Computed values

TaFe₄In (F4̄3m, #216)
functional: r2SCAN
interband ε2 (3 eV): 17
interband ε2 (5 eV): 8.3

Sc₂Co₃Sn (P6₃/mmc, #194)
functional: r2SCAN
interband ε2 (0.5 eV): 46
interband ε2 (0.75 eV): 43
interband ε2 (1 eV): 44
interband ε2 (1.25 eV): 35
interband ε2 (1.5 eV): 27
interband ε2 (2 eV): 22

Ca₃Ag₃Au₂ (P6̄2m, #189)
functional: r2SCAN
interband ε2 (3 eV): 4.4
interband ε2 (5 eV): 3.5

YMg₃Pd (P2₁/m, #11)
functional: r2SCAN
interband ε2 (0.5 eV): 101
interband ε2 (0.75 eV): 65
interband ε2 (1 eV): 48
interband ε2 (1.25 eV): 31
interband ε2 (1.5 eV): 22
interband ε2 (2 eV): 16

DyAsSe (Pnma, #62)
functional: r2SCAN
interband ε2 (3 eV): 6.5
interband ε2 (5 eV): 10

Sc₃Ag₂Al₇ (R3̄m, #166)
functional: r2SCAN
interband ε2 (3 eV): 17
interband ε2 (5 eV): 8.6

AgAuBi₆ (R3̄, #148)
functional: r2SCAN+rVV10
interband ε2 (3 eV): 13
interband ε2 (5 eV): 3.8

Cu₁₅Zn₄Ge (P4/mmm, #123)
functional: r2SCAN
interband ε2 (3 eV): 7.4
interband ε2 (5 eV): 6.3

RhPt₁₄Sb (Cmmm, #65)
functional: r2SCAN
interband ε2 (3 eV): 12
interband ε2 (5 eV): 6.1

MoGaGe (P3₂12, #153)
functional: r2SCAN
interband ε2 (3 eV): 20
interband ε2 (5 eV): 19

Ta2NbAl2 (P4/mbm)
functional: r2SCAN
interband ε2 (3 eV): 16
interband ε2 (5 eV): 10

LaIrSn (P-62m)
functional: r2SCAN
interband ε2 (3 eV): 17
interband ε2 (5 eV): 12

V₅W₅Mo₂ (C2/m, #12)
functional: r2SCAN
interband ε2 (3 eV): 20
interband ε2 (5 eV): 21

Ta₄CuP (P4/mcc, #124)
functional: r2SCAN
interband ε2 (0.5 eV): 65
interband ε2 (0.75 eV): 36
interband ε2 (1 eV): 32
interband ε2 (1.25 eV): 28
interband ε2 (1.5 eV): 29
interband ε2 (2 eV): 27

HfZrPd2Au2In2 (P-4m2)
functional: r2SCAN
interband ε2 (0.5 eV): 17
interband ε2 (0.75 eV): 24
interband ε2 (1 eV): 30
interband ε2 (1.25 eV): 24
interband ε2 (1.5 eV): 20
interband ε2 (2 eV): 13

BaMgIn₂Ga (I4̄m2, #119)
functional: r2SCAN
interband ε2 (3 eV): 15
interband ε2 (5 eV): 4.3

Rh₂GeSb (Pmc2₁, #26)
functional: r2SCAN
interband ε2 (0.5 eV): 7.1
interband ε2 (0.75 eV): 9.4
interband ε2 (1 eV): 14
interband ε2 (1.25 eV): 17
interband ε2 (1.5 eV): 19
interband ε2 (2 eV): 24

Tb₄RhIn (F4̄3m, #216)
functional: r2SCAN
interband ε2 (3 eV): 13
interband ε2 (5 eV): 7.1

Y₂Pt₃Cu (P6₃/mmc, #194)
functional: r2SCAN
interband ε2 (3 eV): 13
interband ε2 (5 eV): 6.8

BaSr₃Pt (I4mm, #107)
functional: r2SCAN+rVV10
interband ε2 (3 eV): 3.6
interband ε2 (5 eV): 2.0

YSc₂As₃ (P3̄m1, #164)
functional: r2SCAN
interband ε2 (0.5 eV): 2.7
interband ε2 (0.75 eV): 0.41
interband ε2 (1 eV): 2.9
interband ε2 (1.25 eV): 15
interband ε2 (1.5 eV): 15
interband ε2 (2 eV): 13

Ti₃AuO (Pm3̄m, #221)
functional: r2SCAN
interband ε2 (0.5 eV): 42
interband ε2 (0.75 eV): 42
interband ε2 (1 eV): 34
interband ε2 (1.25 eV): 32
interband ε2 (1.5 eV): 24
interband ε2 (2 eV): 21

Ni2CuIn (I4/mmm)
functional: r2SCAN
interband ε2 (0.5 eV): 18
interband ε2 (0.75 eV): 26
interband ε2 (1 eV): 27
interband ε2 (1.25 eV): 24
interband ε2 (1.5 eV): 19
interband ε2 (2 eV): 12

ThVB₄ (Cmmm, #65)
functional: r2SCAN
interband ε2 (0.5 eV): 39
interband ε2 (0.75 eV): 36
interband ε2 (1 eV): 24
interband ε2 (1.25 eV): 25
interband ε2 (1.5 eV): 18
interband ε2 (2 eV): 15